DFT results

amorphous ZrB2 with one Zr atom replaced by P, arithmetic mean over sites by DFT (r2SCAN) (remark: not checked against measurements; a learned potential made the glass; some hops end in hardly any well; sites were chosen for an easy hop of the host's atom) -> energy barrier for hopping into an adjacent Zr vacancy 0.48 eV
amorphous Zr41Si11N48 with one Zr atom replaced by Mg, arithmetic mean over sites by PBEsol on r²SCAN geometries (remark: not checked against measurements; a learned potential made the glass; sites were chosen for an easy hop of the host's atom) -> energy barrier for hopping into an adjacent Zr vacancy 1.03 eV
amorphous Zr41Si11N48 with one Zr atom replaced by Sb, arithmetic mean over sites by RPBE on r²SCAN geometries (remark: not checked against measurements; a learned potential made the glass; some hops don't start from their lowest state; other atoms move most in some hops; sites were chosen for an easy hop of the host's atom) -> energy barrier for hopping into an adjacent Zr vacancy 0.60 eV